{"compound": "Al2 In1 N3", "space_group": "P-3m1, trigonal", "system": "(0001) biaxial strain, ε = -2%", "method": "PET-OMat-S (machine-learned potential)", "mean atomic volume [Å^3/atom]": 9.6}